At the DFT-r2SCAN level, CaZnNI [Cmcm] (temperature: 300) shows a lattice thermal conductivity in its best direction at 300 K by the Boltzmann equation in r2SCAN of 11.17 W/(m K), a lattice thermal conductivity in r2SCAN at 300 K in the worst direction of 2.07 W/(m K), a ratio of the lattice thermal conductivity in r2SCAN at 300 K in the best direction to that in the worst of 5.4, a mean lattice thermal conductivity with one isotope of each element at 300 K by the Boltzmann equation in r2SCAN of 6.52 W/(m K), a mean width of the phonons, as a share of their frequency, in r2SCAN at 300 K of 1.5 % and a share of the lattice thermal conductivity that is tunnelling between modes at 300 K by the Boltzmann equation in r2SCAN of 2 %.
At the DFT-r2SCAN level, Fr2PoO3 [P21/c] (temperature: 300) shows a lattice thermal conductivity in its best direction at 300 K by the Boltzmann equation in r2SCAN of 0.64 W/(m K), a mean lattice thermal conductivity with one isotope of each element at 300 K by the Boltzmann equation in r2SCAN of 0.57 W/(m K), a share of the heat-carrying phonons' scattering that is by four-phonon collisions at 300 K by the Boltzmann equation in r2SCAN of 16 %, a free path beyond which half of the heat is carried at 300 K by the Boltzmann equation in r2SCAN of 8.3 nm, a lattice thermal conductivity along a at 300 K by the Boltzmann equation in r2SCAN of 0.46 W/(m K) and a lattice thermal conductivity along b at 300 K by the Boltzmann equation in r2SCAN of 0.64 W/(m K).
According to r2SCAN+rVV10, LaThN2Br [P3m1] (temperature: 300) has a lattice thermal conductivity in its best direction at 300 K by the Boltzmann equation in r2SCAN of 11.81 W/(m K), a lattice thermal conductivity in r2SCAN with dispersion forces at 300 K in the worst direction of 2.73 W/(m K), a ratio of the lattice thermal conductivity in r2SCAN with dispersion forces at 300 K in the best direction to that in the worst of 4.3, a mean lattice thermal conductivity with one isotope of each element at 300 K by the Boltzmann equation in r2SCAN of 8.86 W/(m K), a mean width of the phonons, as a share of their frequency, in r2SCAN with dispersion forces at 300 K of 1.1 % and a share of the lattice thermal conductivity that is tunnelling between modes at 300 K by the Boltzmann equation in r2SCAN of 1 %.
At the DFT-r2SCAN level, NaTa(BO3)2 [R-3] (temperature: 300) shows a lattice thermal conductivity in its best direction at 300 K by the Boltzmann equation in r2SCAN of 8.51 W/(m K), a lattice thermal conductivity in r2SCAN at 300 K in the worst direction of 2.19 W/(m K), a ratio of the lattice thermal conductivity in r2SCAN at 300 K in the best direction to that in the worst of 3.9, a mean lattice thermal conductivity with one isotope of each element at 300 K by the Boltzmann equation in r2SCAN of 6.47 W/(m K), a mean width of the phonons, as a share of their frequency, in r2SCAN at 300 K of 2.3 % and a share of the lattice thermal conductivity that is tunnelling between modes at 300 K by the Boltzmann equation in r2SCAN of 3 %.
According to r2SCAN+rVV10, CaMg2As2 [P-3m1] (temperature: 300, grain: 50) has a lattice thermal conductivity in its best direction at 300 K by the Boltzmann equation in r2SCAN of 7.89 W/(m K), a mean lattice thermal conductivity with one isotope of each element at 300 K by the Boltzmann equation in r2SCAN of 7.53 W/(m K), a share of the heat-carrying phonons' scattering that is by four-phonon collisions at 300 K by the Boltzmann equation in r2SCAN of 6 %, a free path beyond which half of the heat is carried at 300 K by the Boltzmann equation in r2SCAN of 29.7 nm and a share of the lattice thermal conductivity in r2SCAN with dispersion forces at 300 K that is left in grains of 50 nm of 57 %.
According to DFT-r2SCAN, Li2ZnMo2N4 [P63mc] (temperature: 300) has a lattice thermal conductivity in its best direction at 300 K by the Boltzmann equation in r2SCAN of 20.83 W/(m K), a mean lattice thermal conductivity with one isotope of each element at 300 K by the Boltzmann equation in r2SCAN of 16.29 W/(m K), a share of the heat-carrying phonons' scattering that is by four-phonon collisions at 300 K by the Boltzmann equation in r2SCAN of 10 %, a free path beyond which half of the heat is carried at 300 K by the Boltzmann equation in r2SCAN of 17.0 nm, a lattice thermal conductivity along a at 300 K by the Boltzmann equation in r2SCAN of 20.83 W/(m K) and a lattice thermal conductivity along b at 300 K by the Boltzmann equation in r2SCAN of 20.83 W/(m K).
At the DFT-r2SCAN level, Rh2O3 [Pbcn] (temperature: 300) shows a lattice thermal conductivity in its best direction at 300 K by the Boltzmann equation in r2SCAN of 51.62 W/(m K), a mean lattice thermal conductivity with one isotope of each element at 300 K by the Boltzmann equation in r2SCAN of 48.49 W/(m K), a mean width of the phonons, as a share of their frequency, in r2SCAN at 300 K of 0.4 %, a share of the heat-carrying phonons' scattering that is by four-phonon collisions at 300 K by the Boltzmann equation in r2SCAN of 2 % and a free path beyond which half of the heat is carried at 300 K by the Boltzmann equation in r2SCAN of 122.6 nm.
According to r2SCAN+rVV10, KLaSe2 [P63/mmc] (temperature: 300) has a lattice thermal conductivity in its best direction at 300 K by the Boltzmann equation in r2SCAN of 5.41 W/(m K), a mean lattice thermal conductivity with one isotope of each element at 300 K by the Boltzmann equation in r2SCAN of 4.25 W/(m K), a share of the heat-carrying phonons' scattering that is by four-phonon collisions at 300 K by the Boltzmann equation in r2SCAN of 12 % and a free path beyond which half of the heat is carried at 300 K by the Boltzmann equation in r2SCAN of 26.6 nm.
According to DFT-r2SCAN, Tb4N2Se3 [C2/m] (temperature: 300) has a lattice thermal conductivity in its best direction at 300 K by the Boltzmann equation in r2SCAN of 6.91 W/(m K), a mean lattice thermal conductivity with one isotope of each element at 300 K by the Boltzmann equation in r2SCAN of 4.95 W/(m K), a share of the heat-carrying phonons' scattering that is by four-phonon collisions at 300 K by the Boltzmann equation in r2SCAN of 12 % and a free path beyond which half of the heat is carried at 300 K by the Boltzmann equation in r2SCAN of 34.7 nm.
According to r2SCAN+rVV10, SrIBr [Pnma] (temperature: 300) has a lattice thermal conductivity in its best direction at 300 K by the Boltzmann equation in r2SCAN of 0.95 W/(m K), a lattice thermal conductivity in its worst direction at 300 K by the Boltzmann equation in r2SCAN of 0.93 W/(m K), a ratio of the best direction's lattice thermal conductivity to the worst's at 300 K by the Boltzmann equation in r2SCAN of 1.02, a mean lattice thermal conductivity with one isotope of each element at 300 K by the Boltzmann equation in r2SCAN of 0.94 W/(m K), a mean width of the phonons, as a share of their frequency, in r2SCAN with dispersion forces at 300 K of 3.6 % and a share of the lattice thermal conductivity that is tunnelling between modes in r2SCAN with dispersion forces at 300 K of 18 %.
At the DFT-r2SCAN level, PbAs2O6 [P-31m] (temperature: 300) shows a lattice thermal conductivity in its best direction at 300 K by the Boltzmann equation in r2SCAN of 10.47 W/(m K), a mean lattice thermal conductivity with one isotope of each element at 300 K by the Boltzmann equation in r2SCAN of 8.16 W/(m K), a share of the heat-carrying phonons' scattering that is by four-phonon collisions at 300 K by the Boltzmann equation in r2SCAN of 7 % and a free path beyond which half of the heat is carried at 300 K by the Boltzmann equation in r2SCAN of 13.1 nm.
According to DFT-r2SCAN, DyYO2Te [P21/c] (temperature: 300) has a lattice thermal conductivity in its best direction at 300 K by the Boltzmann equation in r2SCAN of 6.79 W/(m K), a mean lattice thermal conductivity with one isotope of each element at 300 K by the Boltzmann equation in r2SCAN of 4.53 W/(m K), a share of the heat-carrying phonons' scattering that is by four-phonon collisions at 300 K by the Boltzmann equation in r2SCAN of 8 % and a free path beyond which half of the heat is carried at 300 K by the Boltzmann equation in r2SCAN of 9.0 nm.
At the DFT-r2SCAN level, La4O2N2Se [R3m] (temperature: 300) shows a lattice thermal conductivity in its best direction at 300 K by the Boltzmann equation in r2SCAN of 4.78 W/(m K), a lattice thermal conductivity in its worst direction at 300 K by the Boltzmann equation in r2SCAN of 3.58 W/(m K), a ratio of the best direction's lattice thermal conductivity to the worst's at 300 K by the Boltzmann equation in r2SCAN of 1.34, a mean lattice thermal conductivity with one isotope of each element at 300 K by the Boltzmann equation in r2SCAN of 4.40 W/(m K), a mean width of the phonons, as a share of their frequency, at 300 K by the Boltzmann equation in r2SCAN of 2.9 % and a share of the lattice thermal conductivity that is tunnelling between modes at 300 K by the Boltzmann equation in r2SCAN of 7 %.
According to DFT-r2SCAN, chalcopyrite AgGaS2 (temperature: 300) has a lattice thermal conductivity in its best direction at 300 K by the Boltzmann equation in r2SCAN of 1.10 W/(m K), a lattice thermal conductivity in its worst direction at 300 K by the Boltzmann equation in r2SCAN of 0.94 W/(m K), a ratio of the best direction's lattice thermal conductivity to the worst's at 300 K by the Boltzmann equation in r2SCAN of 1.18, a mean lattice thermal conductivity with one isotope of each element at 300 K by the Boltzmann equation in r2SCAN of 1.05 W/(m K), a mean width of the phonons, as a share of their frequency, in r2SCAN at 300 K of 3.6 % and a share of the lattice thermal conductivity that is tunnelling between modes in r2SCAN at 300 K of 11 %.
According to DFT-r2SCAN, PtSiS [Pca21] (temperature: 300) has a lattice thermal conductivity in its best direction at 300 K by the Boltzmann equation in r2SCAN of 40.30 W/(m K), a mean lattice thermal conductivity with one isotope of each element at 300 K by the Boltzmann equation in r2SCAN of 35.68 W/(m K), a share of the heat-carrying phonons' scattering that is by four-phonon collisions at 300 K by the Boltzmann equation in r2SCAN of 4 % and a free path beyond which half of the heat is carried at 300 K by the Boltzmann equation in r2SCAN of 200.0 nm.
At the r2SCAN+rVV10 level, SnSeS [R-3m] (temperature: 300) shows a lattice thermal conductivity in its best direction at 300 K by the Boltzmann equation in r2SCAN of 11.42 W/(m K), a mean lattice thermal conductivity with one isotope of each element at 300 K by the Boltzmann equation in r2SCAN of 8.02 W/(m K), a share of the heat-carrying phonons' scattering that is by four-phonon collisions at 300 K by the Boltzmann equation in r2SCAN of 5 % and a free path beyond which half of the heat is carried at 300 K by the Boltzmann equation in r2SCAN of 39.6 nm.
According to DFT-r2SCAN, hexagonal SmPO4 has a lattice thermal conductivity in its best direction at 300 K by the Boltzmann equation in r2SCAN of 5.95 W/(m K), a free path beyond which half of the heat is carried at 300 K by the Boltzmann equation in r2SCAN of 27.2 nm, a mean lattice thermal conductivity with one isotope of each element at 300 K by the Boltzmann equation in r2SCAN of 4.25 W/(m K) and a share of the heat-carrying phonons' scattering that is by four-phonon collisions at 300 K by the Boltzmann equation in r2SCAN of 7 %.
According to DFT-r2SCAN, spinel MgRh2O4 [Fd-3m] (temperature: 300, grain: 20) has a lattice thermal conductivity in its best direction at 300 K by the Boltzmann equation in r2SCAN of 55.90 W/(m K), a mean lattice thermal conductivity with one isotope of each element at 300 K by the Boltzmann equation in r2SCAN of 56.19 W/(m K), a share of the heat-carrying phonons' scattering that is by four-phonon collisions at 300 K by the Boltzmann equation in r2SCAN of 3 % and a free path beyond which half of the heat is carried at 300 K by the Boltzmann equation in r2SCAN of 204.8 nm.
At the DFT-r2SCAN level, ErScO3 [P63cm] (temperature: 300) shows a lattice thermal conductivity in its best direction at 300 K by the Boltzmann equation in r2SCAN of 10.88 W/(m K), a mean lattice thermal conductivity with one isotope of each element at 300 K by the Boltzmann equation in r2SCAN of 10.51 W/(m K), a share of the heat-carrying phonons' scattering that is by four-phonon collisions at 300 K by the Boltzmann equation in r2SCAN of 4 % and a free path beyond which half of the heat is carried at 300 K by the Boltzmann equation in r2SCAN of 87.5 nm.
At the DFT-r2SCAN level, LuYAl2O6 [Pmc21] (temperature: 300, grain: 20) shows a lattice thermal conductivity in its best direction at 300 K by the Boltzmann equation in r2SCAN of 9.53 W/(m K), a mean lattice thermal conductivity with one isotope of each element at 300 K by the Boltzmann equation in r2SCAN of 9.24 W/(m K), a share of the heat-carrying phonons' scattering that is by four-phonon collisions at 300 K by the Boltzmann equation in r2SCAN of 4 % and a free path beyond which half of the heat is carried at 300 K by the Boltzmann equation in r2SCAN of 95.2 nm.
At the DFT-r2SCAN level, Nb3VB4O16 [P-4m2] (temperature: 300, grain: 20) shows a lattice thermal conductivity in its best direction at 300 K by the Boltzmann equation in r2SCAN of 29.02 W/(m K), a mean lattice thermal conductivity with one isotope of each element at 300 K by the Boltzmann equation in r2SCAN of 25.03 W/(m K), a share of the heat-carrying phonons' scattering that is by four-phonon collisions at 300 K by the Boltzmann equation in r2SCAN of 3 % and a free path beyond which half of the heat is carried at 300 K by the Boltzmann equation in r2SCAN of 75.7 nm.
According to DFT-r2SCAN, Cs2Na4WO6 [P-3m1] (temperature: 300) has a lattice thermal conductivity in its best direction at 300 K by the Boltzmann equation in r2SCAN of 2.26 W/(m K), a mean lattice thermal conductivity with one isotope of each element at 300 K by the Boltzmann equation in r2SCAN of 2.10 W/(m K), a mean width of the phonons, as a share of their frequency, in r2SCAN at 300 K of 3.6 %, a share of the lattice thermal conductivity that is tunnelling between modes in r2SCAN at 300 K of 17 %, a share of the heat-carrying phonons' scattering that is by four-phonon collisions at 300 K by the Boltzmann equation in r2SCAN of 11 % and a free path beyond which half of the heat is carried at 300 K by the Boltzmann equation in r2SCAN of 5.0 nm.
According to DFT-r2SCAN, RuAs2O6 [P-31m] (temperature: 300) has a lattice thermal conductivity in its best direction at 300 K by the Boltzmann equation in r2SCAN of 35.19 W/(m K), a mean lattice thermal conductivity with one isotope of each element at 300 K by the Boltzmann equation in r2SCAN of 33.54 W/(m K), a share of the heat-carrying phonons' scattering that is by four-phonon collisions at 300 K by the Boltzmann equation in r2SCAN of 2 % and a free path beyond which half of the heat is carried at 300 K by the Boltzmann equation in r2SCAN of 98.3 nm.
At the DFT-r2SCAN level, SmVO4 [I41/amd] (temperature: 300) shows a lattice thermal conductivity in its best direction at 300 K by the Boltzmann equation in r2SCAN of 10.41 W/(m K), a mean lattice thermal conductivity with one isotope of each element at 300 K by the Boltzmann equation in r2SCAN of 9.01 W/(m K), a share of the heat-carrying phonons' scattering that is by four-phonon collisions at 300 K by the Boltzmann equation in r2SCAN of 7 %, a free path beyond which half of the heat is carried at 300 K by the Boltzmann equation in r2SCAN of 43.5 nm, a lattice thermal conductivity along a at 300 K by the Boltzmann equation in r2SCAN of 8.17 W/(m K) and a lattice thermal conductivity along b at 300 K by the Boltzmann equation in r2SCAN of 8.17 W/(m K).